Calculated properties

At the DFT-HSE06 level, a complex of an aluminum vacancy and oxygen-site nitrogen in corundum (Al2O3) (remark: N_O–v_Al(+1) can rearrange into a lower defect; N_O–v_Al can rearrange into a lower defect) shows a (+/0) charge transition level above the VBM of 2.30 eV and a (+/0) charge transition level below the CBM of 5.81 eV. According to DFT-HSE06, a randomly mixed alloy of InP0.622As0.378 (space group F-43m) has a computed E_g^SOC of 0.96 eV and a computed band-gap bowing of 0.10 eV.